DFT results

## clean Cu(111), reaction C6H4N3* + H2 → benzotriazole + H* at a full inhibitor layer of benzotriazole (bound by benzotriazole → C6H4N3* + ½ H2; 4.7 per nm²), 1.48 nm² periodic slab model
optB88-vdW//r2SCAN+rVV10 results
remark: r2SCAN+rVV10 missed its lab check on layers' densities and losses
apparent activation energy relative to the separated reactants: 0.61 eV
largest E_a from a path minimum: 0.37 eV
adsorbed-product state energy with respect to the isolated reactants: -0.32 eV

## GaEt3 adsorbed on bare NiAl(110), molecular adsorption, coverage 1.08 nm⁻²
vdW-DF2 results
remark: the same calculation in r2SCAN+rVV10 missed its lab check; at best metastable, as a reacted form is lower in r2SCAN+rVV10
E_ads (negative for stable adsorption): -0.59 eV

## gaseous CdCl2⁺, doublet, cation of: cadmium dichloride
ωB97X-D3(BJ) results
ZPE correction: 0.047 eV

## gas-phase reaction InEt2(hmds) + HF → InEtF(hmds) + C2H6, hmds: bis(trimethylsilyl)amido
transition-state theory on PBE0-D3(BJ) results
remark: not checked against measurements; the barrier from the reactants' complex may be much higher
log10 of the effective first-order rate constant in s⁻¹ for 100 Pa of coreactant at 200 °C: 1.0
log10 of the effective first-order rate constant in s⁻¹ for 100 Pa of coreactant at 300 °C: 1.3
log10 of the effective first-order rate constant in s⁻¹ for 100 Pa of coreactant at 400 °C: 1.4

## gaseous LaCl(NMe2), name: chloro(dimethylamido)lanthanum
ωB97M-V//ωB97X-D3(BJ) results
remark: not checked against measurements
adiabatic ionization energy: 5.07 eV

## p-OSG (SiCOH) with 2 CH3 per 3 Si (cell composition Si₂₇C₁₈O₄₅H₅₄), one N2 molecule, at the saddle point of the hop through one cell's limiting aperture, centered 2.56 Å from the closest atom of the undeformed glass, nearest contact N–H 2.81 Å
r2SCAN+rVV10 results
remark: the glass is a bond-switching model; a lower path may be missing; the top is approximate, as no saddle converged
overall charge on the molecule by Bader partitioning: -0.01 e
intramolecular bond length: 1.112 Å
displacement of the most displaced atom of the amorphous host: 0.27 Å
glass-network distortion energy ΔE_dist: 0.02 eV

## H-precovered AlN(0001), reaction GeH4(g) + H* → GeH3* + H2(g) (exchange with a surface group; the molecule's H atom bonds to the surface group's H atom, and the rest of the molecule stays on the surface) at a surface Al atom, 0.75 ML H coverage, 1.00 nm² surface cell
r2SCAN+rVV10 results
remark: not checked against measurements
activation barrier from the adsorbed state: 0.95 eV
TS energy vs. separated reactants: -0.01 eV
ΔE‡_rev (adsorbed products): 1.17 eV

## CH₃O* → HCHO* + H* on Ru(101̄1)
rev-vdW-DF2 results
remark: not checked against measurements
surface reaction energy ΔE, each adsorbate in its own cell: -0.35 eV

## α-AlF₃(011̄2) carrying one AlF₃ adspecies, ligand transfer F* + BBr3 → Br* + BFBr2, which hands Br to the added Al atom (originally bonded to 5 F), in-plane supercell area: 1.92 nm2
ωB97M-V//r2SCAN+rVV10 results
remark: r2SCAN+rVV10 missed its lab check on barriers; the barrier may be largely the molecule's release from another site
intrinsic activation energy (relative to the adsorbed reactant): 0.82 eV
E_TS relative to the separated reactants: 0.09 eV
barrier for the reverse step, starting from the adsorbed products: 1.20 eV
overall activation energy with desorption included, taken as the largest climb from any state to a later one: 0.82 eV

## Si, F at an interstitial site paired with O at an interstitial site (Fᵢ–Oᵢ), charge 0, spin 1/2, about Cs symmetry, nucleus: Si with 3 Si at 2.31 to 2.33 Å and 1 F at 2.40 Å, with the most spin
r2SCAN on HSE06 geometries results
remark: this charge is never the stable one
∫(ρ↑ − ρ↓) dV over the atom's Voronoi cell: 0.365 electrons

## antipolar orthorhombic Hf₀.₅Zr₀.₅O₂ (space group Pbca) in which gadolinium and cerium substitute for 6.25% and 3.12% of the cations, respectively, and 1.56% of the oxygen sites are left empty to compensate, stress-free, Zr₁₅Hf₁₄Gd₂CeO₆₃ SQS supercell, one configuration
HSE06 on r2SCAN+rVV10 geometries results
remark: not checked against measurements; 4f levels left out
computed band-gap energy (counting any defect levels): 3.62 eV

## C₄H₄O₅²⁻(aq), singlet, protonated at alcohol O; ligand, in any protonation state: L-malate
ωB97M-V/SMD//B3LYP-D4 with 12 explicit outer waters results
average total IAO charge on the outer-sphere water molecules: -0.63 e

## 4H-Ag [P6₃/mmc, no. 194]
LAK results
remark: not checked against measurements
combined area of the spin-up and spin-down Fermi surfaces: 35.6 Å⁻²
average Fermi velocity: 15.0 ×10⁵ m/s
DOS at E_F: 0.264 states/(eV atom)

## otherwise H-passivated 4H-SiC(0001̄) surface with bilayer-high steps, reaction SiH2(g) → SiH2* (addition to dangling bonds; the Si atom bridges the two sites) at an atom of a step's edge and a top atom bonded to it (bare Si and bare C), 2.62 nm² simulation cell
rev-vdW-DF2//r2SCAN+rVV10 results
remark: not checked against measurements; a structure isn't fully relaxed
E(product) − E(separated reactants): -3.18 eV

## fluorinated monoclinic HfO2(-111), with 18.3 F per nm², reaction Hf* + 4 F* + Hdmae(g) → Hf vacancy + HfF3(dmae)(g) + HF(g) (dmae = 2-dimethylaminoethoxide) at a top Hf atom (originally bonded to already come out onto the surface, 6.3 Å from its site, and has 6 F), in a rebuilt form of the surface, 1.31 nm² cell
r2SCAN+rVV10 results
remark: this method missed its lab check on which materials etch; the surface has many rebuilt forms, and lower ones may exist; the surface is metastable, as it has a lower form
energy of the overall reaction per atom removed: 2.50 eV

## methylated amorphous SiO₂ with 2.8 × 10¹⁴ Si-CH₃/cm² and 1.4 × 10¹⁴ OH/cm² (SiOCH model), RuO4 adsorbed on a full inhibitor layer of butanoic acid (bound by nPrCOOH + OH* → C4H7O2* + H2O; 0.7 per nm²), 1.45 nm² periodic slab model
transition-state theory on optB88-vdW//r2SCAN+rVV10 results
remark: not checked against measurements; one patch of a glass that a learned potential made; the slab may have a lower form; with estimated vibrations
Arrhenius activation energy of molecular desorption at 250 °C: 0.34 eV
log10 k_des (k_des in s⁻¹) for desorption of the intact molecule at 150 °C: 11.3
log10 k_des (k_des in s⁻¹) for desorption of the intact molecule at 250 °C: 12.1
log10 k_des (k_des in s⁻¹) for desorption of the intact molecule at 350 °C: 12.6